Computed values

Crystal; Symmetry; System; Method; V/N [A^3/atom]
ErPtBi; F-43m; -2% biaxial strain in the (001) plane; DFT (r2SCAN); 24.3